DFT (r2SCAN) gives Coᵢ in monoclinic Hf₇As₄ (hafnium arsenide) (C2/m) a binding energy of an extra cobalt atom to the host lattice of -0.23 eV, a ΔV on adding one Co atom of 8.5 Å3 and a change in total cell magnetisation on addition of one cobalt atom of -2.46 Bohr magnetons. DFT (r2SCAN) gives Coᵢ in tetragonal TiVC (titanium vanadium carbide) (I-42d) a binding energy of an extra cobalt atom to the host lattice of -1.22 eV, a ΔV on adding one Co atom of 7.4 Å3 and a change in total cell magnetisation on addition of one cobalt atom of 0.00 Bohr magnetons.